With r2SCANh, we obtain for Li5SbS in P4/mmm, No. 123 an atomic volume of 16.7 Å³/atom. Calculations on Sc3SbTe3 in Amm2 with r²SCAN yield an atomic volume of 28.8 Å³/atom.